Zn3SnSe4 [I-42m, no. 121] by r²SCAN => E_f -0.59 eV per atom